B on Be's site in wurtzite BeO (P63mc) (net spin 0 μB at charge -3 and 1 μB at charge -4, in a metastable form at charge -4) was studied in DFT-HSE06 (remark: the same atoms are lower as another defect; an unsure charge correction; such energies were too low in their lab check), where its E_opt (vertical), electron photoionization to the conduction band from charge -4 equals 2.56 eV and its vertical photoluminescence energy for hole capture at charge -4 equals 7.00 eV.

the reaction IrCp(CO)2* → Ir(CO)2* + (Cp)* on Ir(211) precovered with 5.5 H per nm² (slab cell with a surface area of 1.82 nm²) was studied in harmonic transition-state theory on optB88-vdW//rev-vdW-DF2 (remark: the same calculation in rev-vdW-DF2 missed its lab check on clean surfaces' barriers; the saddle is mainly another motion than the bond's breaking; may be too fast, as any rise to the separated fragments isn't counted), where its log10 γ (reaction probability per gas-phase collision with the surface, no blocking by the layer, 300 °C) equals 0.0.

Within r²SCAN+rVV10 on rev-vdW-DF2 geometries, an ordered monolayer of the carboxylic acid C11H5F17O2 (R-COOH → RCOO* + H*, R = 1H,1H,2H,2H-perfluorodecyl, H* on a surface anion) on uncoated wurtzite-phase ZnO (101̄0) (surface density 2.39 molecules per nm², 2 in each cell) (remark: this kind of calculation missed its lab check; such changes were mostly too negative) is found to have a work function change upon coating (vacuum level shift, no band bending) of 0.16 eV.

Interstitial Co in wurtzite AlN (P63mc) (charge -1, no free-carrier scattering, averaged over directions) was studied in HSE06 (partly with r²SCAN force constants) + T-matrix and Boltzmann transport (remark: the same calculation in r2SCAN missed its lab check on dopants that give free carriers; the defect's scattering is probably a little low; from a small supercell, whose images affect the defect strongly), where its lattice thermal conductivity (LTC) with 1 × 10^17 defects/cm^3 at room temperature equals 339 W/m·K, its κph (T = 300 K, n_def = 1 × 10¹⁸ cm⁻³) equals 330 W/m·K, its κL at room temperature with 1 × 10¹⁹ defects/cm³ equals 272 W/m·K, its κ_latt(300 K) at a defect concentration of 1×10²⁰ cm⁻³ equals 138 W/m·K and its lattice thermal conductivity κL (300 K, 1e21 defects/cm³) equals 46.3 W/m·K.

Cleavage along the (112̄0) plane of MoP (P6̄m2, #187) (WC-type, cleaved between atomic planes spaced 1.62 Å apart, both surfaces Mo/P-terminated) was studied in DFT-r2SCAN (remark: r2SCAN probably overstates the clean faces' magnetism), where its largest site magnetic moment with the two halves pulled rigidly apart by 1.4 Å equals 0.75 μ_B, its largest site magnetic moment with the two halves pulled rigidly apart by 1.9 Å equals 1.01 μ_B, its largest site magnetic moment with the two halves pulled rigidly apart by 2.6 Å equals 0.98 μ_B, its largest site magnetic moment with the two halves pulled rigidly apart by 3.6 Å equals 0.99 μ_B and its maximum local magnetic moment at large rigid separation equals 1.01 μ_B.

The O atom (of those within 4 Å) whose 1s level changes most at an O vacancy (charge +2) in amorphous multicomponent oxide with In, Ga and Zn cations in a mole ratio of 1:1:2 was studied in r²SCAN with half a core hole (remark: such values missed their lab check; a learned potential made the glass; some sites aren't minima in HSE06; most sites include a lasting rearrangement of the glass), where its ⟨E_onset⟩ of the O K edge (mean of 35 sites, σ_abs = 0.25 Mb, broadening 1 eV, aligned to exp. ZnO peak) equals 531.71 eV, its 35-site minimum of the O K-shell photoabsorption threshold Eth (0.25 Mb crossing, 1 eV smearing, calibrated to the experimental ZnO peak position) equals 530.66 eV, its O K-edge onset (σ = 0.25 Mb, 1 eV broadening, calibrated to expt. ZnO peak, max. of 35 sites) equals 532.69 eV, its 1σ spread in the O K-edge onset energy across 35 sites equals 0.56 eV, its mean O K-edge onset energy of the 3 sites coordinated by 1 Ga and 2 Zn (at a cross section of 0.25 Mb, 1 eV broadening, aligned to the experimental ZnO peak) equals 531.81 eV and its mean O K-edge onset energy of the 5 sites coordinated by 1 Ga and 3 Zn (at a cross section of 0.25 Mb, 1 eV broadening, aligned to the experimental ZnO peak) equals 532.32 eV.

Within B2GP-PLYP-D3(BJ)//ωB97X-D3(BJ), the gas-phase dissociative electron attachment e⁻ + MgCp(SiMe3) → MgCp⁻ + SiMe3 (remark: not checked against measurements) is found to have a thermodynamic threshold energy at 0 K of 1.51 eV.

a Si dangling bond backed by two O and one Si near the SiO₂/Si(111) interface (1.4 Å into the amorphous SiO2 from interface 1, total charge 0, reaction: Si-H + H′2 → Si-H′ + HH′) was studied in r²SCAN + transition-state theory with a kT/h prefactor (remark: one path at one site in one model; the same calculation in HSE06 missed its lab check), where its log10 of the zero-point-energy-corrected forward reaction frequency in Hz (s⁻¹) at 125 °C equals -12.5, its log10 of the zero-point-energy-corrected forward reaction frequency in Hz (s⁻¹) at 400 °C equals -1.9, its log10 kr (s⁻¹, ZPE-corrected, T = 125 °C) equals -12.4 and its log10 kr (s⁻¹, ZPE-corrected, T = 400 °C) equals -1.8.

the elementary step N(CH₃)₂* → CH₃N* + CH₃* on the Al-terminated D0₂₃-ZrAl₃(110) slab was studied in rev-vdW-DF2 (remark: this method missed its lab check), where its forward barrier Ea,fwd, referenced to the adsorbed reactant equals 2.13 eV.

An O atom (bonded to 4 In; 2.74 Å from the defect) at an O vacancy with one H 3.8 Å away (charge -1; as H on metal; the missing O was bonded to 3 In; the metals nearest to the vacant site are In at 1.8 Å, In at 1.9 Å, In at 2.2 Å, In at 3.5 Å and In at 3.5 Å) in amorphous In₂O₃ was studied in DFT-r2SCAN (remark: not checked against measurements; a learned potential made the glass; it may ionize in a larger cell; metals trap two of the electrons, and in HSE06 such forms are almost never as stable as charge +1; without the cell's charged background, about 0.2 eV higher per unit of positive charge; with the core hole its sign may differ), where its O 1s XPS binding energy shift (initial-state approximation) referenced to the mean of all O sites in the defect-free film equals 0.46 eV and its O 1s binding energy shift in the initial-state approximation, relative to the same atom without the defect equals -0.07 eV.

the Lu–Re pair (neutral atoms, isolated) (lowest state found, head-on (180° c.m. scattering), c.m. energies) was studied in scalar-relativistic ωB97M-V (remark: not checked against measurements; lacks spin-orbit coupling, which matters here), where its closest-approach distance at 1 eV equals 1.958 angstrom, its closest-approach distance at 3 eV equals 1.835 angstrom, its closest-approach distance at 10 eV equals 1.633 angstrom, its closest-approach distance at 30 eV equals 1.424 angstrom and its closest-approach distance at 100 eV equals 1.187 angstrom.

Within LAK on r²SCAN geometries, an O atom (bonded to 3 In and 1 Zn; 3.47 Å from the defect) at an O vacancy (charge +2; the missing O was bonded to 2 In and 1 Ga; nearest metals In at 2.0 Å, In at 2.3 Å, Ga at 2.5 Å, In at 3.1 Å and In at 3.4 Å) in amorphous In-Ga-Zn oxide (In:Ga:Zn = 2:1:1) (remark: such values missed their lab check; a learned potential made the glass; includes a lasting rearrangement of the glass) is found to have a ¹⁷O quadrupolar coupling constant C_Q of -2.77 MHz.

An H atom (of a hydroxyl; nearest O at 0.975 and 2.40 Å; its O has Ga at 1.93 Å (which has 4 O), Ga at 1.98 Å (4 O)) at interstitial H (charge +1; as a hydroxyl; nearest metals Ga at 2.4 Å, Ga at 2.5 Å, Zn at 2.8 Å, In at 3.4 Å and Zn at 3.5 Å) in amorphous multicomponent oxide with In, Ga and Zn cations in a mole ratio of 1:3:6 was studied in LAK on r²SCAN geometries (remark: such values missed their lab check, which had only other elements; a learned potential made the glass), where its nuclear quadrupole coupling constant C_Q of ²H equals 0.270 MHz and its EFG asymmetry parameter η equals 0.09.

Within r²SCAN with semicore states, an O atom (bonded to 2 In and 1 Ga at 1.87 to 2.15 Å) in amorphous multicomponent oxide with In, Ga and Zn cations in a mole ratio of 2:3:1 (pristine structure from quench run 6) (remark: such values missed their lab check; a learned potential made the glass) is found to have a ¹⁷O quadrupolar coupling constant C_Q of 6.92 MHz.

A complex of a N-on-O substitution and a Si-on-Hf antisite in zircon-type HfSiO₄ (charge 0, Cs symmetry, local vibrational mode: the 3rd highest of 3, mostly of atoms other than the defect's Si and N, in a phonon gap) was studied in DFT-r2SCAN (remark: may depend on the cell's size and k-points; may lie within the host's longitudinal optical band), where its proportion of the vibrational mode's kinetic energy carried by an O neighbour 1.81 Å away from the Si of the defect (greater share of 2 such neighbours) equals 0.03 and its fractional contribution to the mode's kinetic energy from the smaller contributor of 2 oxygen atoms 1.81 Å from the defect's silicon equals 0.03.

Within harmonic transition-state theory on RPBE//rev-vdW-DF2, the reaction Pt(acac)2* → Pt(CH3C(O)CHC(CH2)O)(acac)* + H* on Pt(111) (acac: acetylacetonate) (remark: the reactant is unbound in this method, so this means little) is found to have a log10 of the forward rate coefficient in s⁻¹ at 200 °C of 1.9, a log10 of the forward rate coefficient in s⁻¹ at 300 °C of 3.7 and a log10 of the forward rate coefficient in s⁻¹ at 400 °C of 4.9.